First-principles data

compound, case, method, mean d_Al-Al to the surface prior to the kick [Å], average Al-H bond length to the surface before the kick [Å], "d(Al-H) within the group, prior to the kick [Å]", group Bader charge q_Bader before recoil [e], pre-recoil Bader charge QB of the Al that receives the kick [e], average net atomic charge (Bader) per Al atom bonded to it before the recoil is applied [e]
"aluminum (111) (clean starting surface, added hydrogen coverage 7.3 nm⁻²)", "recoil ejection of AlH from the surface, kick along the outward normal to the group AlH as a whole, which has 2 Al-Al and 3 Al-H bonds to the surface and whose Al lies 1.58 Å below the highest atom, 0.83 nm² cell at 0 K", r²SCAN, 3.02, 1.66, 1.58, 1.48, 2.17, 0.62